Simulation summary

When a Hf atom (in Br3Hf; bonded to 3 Br, and to 3 O of the surface) of reacted HfBr4 (split into Br3Hf (on Hf and O) and Br (on Hf)) on (-111)-oriented monoclinic HfO2 after surface hydroxylation (2.3 × 10¹⁴ terminal and 2.3 × 10¹⁴ bridging OH groups/cm²) (coverage 0.76 per nm²) is calculated with PBEsol ΔSCF on r2SCAN+rVV10 geometries (remark: its lab check passed, but had no case like this; its calibration, in a metal, may not carry over; other products may be lower; less sure for a transition metal in a compound), the BE(Hf 4f7/2) relative to E_vac of the surface prior to adsorption (single-line experimental calibration) is 21.75 eV.
We ran HSE06 ΔSCF on r2SCAN+rVV10 geometries on a Hf atom (in C3H9HfO3; bonded to 3 O, and to 3 O of the surface) of the adsorbed product of the step O-H* + Hf(OMe)4 → O-Hf(OMe)3* + MeOH on hydroxylated α-Al2O3(0001), with 15.3 bridging OH per nm² (coverage 0.73 per nm²) (remark: its lab check passed, but had no case like this; its calibration, in a metal, may not carry over; the product may have lower forms; less sure for a transition metal in a compound) and found that its BE(Hf 4f7/2) relative to E_vac of the surface prior to adsorption (single-line experimental calibration) is 19.92 eV.